Computed values

Calculations on one Ne atom in a-ZnSnO3 (at one cell's bottleneck, in a ring of 2 Sn, 4 Zn and 6 O atoms, centred 1.44 Å from the nearest atom of the undisturbed glass, closest contact Ne to O 2.18 Å) with rev-vdW-DF2 on r2SCAN+rVV10 geometries (remark: not checked against measurements; a learned potential made the glass; bonds of the glass change; the energy may include a settling of the glass) yield a diffusion activation energy ED (maximum along the most favourable pathway through the glass, measured from the most stable site) of 2.32 eV.
Calculations on one CH4 molecule in a-TiSi2O6 (at one cell's bottleneck, in a ring of 3 Ti, 4 Si and 7 O atoms, centred 2.17 Å from the nearest atom of the undisturbed glass, closest contact H to O 2.09 Å) with rev-vdW-DF2 on r2SCAN+rVV10 geometries (remark: not checked against measurements; a learned potential made the glass; counted from a lower form of the glass) yield a diffusion activation energy ED (maximum along the most favourable pathway through the glass, measured from the most stable site) of 1.92 eV.